When rhombohedral Bi₃Se₄ [R3̄m] (-3% (0001) biaxial strain) is calculated with HSE06+D3(BJ), the computed band gap Eg is 0.00 eV.